Compound; Theory; Result
film of hexagonal C(0001) on tetragonal Ba2PbO4(101), coincidence cell 2; r2SCAN+rVV10; "shortest interfacial contact distance 2.76 Å; interface dipole potential -0.0455 eV"
film of CuAu-I-type MnPt(110) on hexagonal MoTe2(0001); r2SCAN+rVV10; "shortest interfacial contact distance 2.70 Å; interface dipole potential 0.278 eV"
film of tetragonal TiAl3(112) on β-TeO3(01-12); r2SCAN+rVV10; "shortest interfacial contact distance 1.76 Å; interface dipole potential -3.45 eV"
film of α-Ge3N4(10-10) on SiO2(100) (P41212); r2SCAN+rVV10; shortest interfacial contact distance 1.74 Å